Simulation summary

crystal & symmetry & system & method & remark & result \\
\hline
Zr3VIn2C2 & #156 & - & MACE-MPA-0 (machine-learned potential) & - & formation energy -0.60 eV/atom \\
CaNiPN & #129 & (100) face, t_film = 10.9 Å & HSE & doubtful: it includes the strain energy of another functional's geometry & surface energy 1.26 J/m2 \\
ScPdAuZn & F-43m & - & PET-OMAD-S (machine-learned potential) & - & bulk modulus 126 GPa \\
Ru3Pt5 & #123 & - & rMS-RPBEl & - & density of states within about 0.4 eV of the Fermi level 1.247 states/eV per atom \\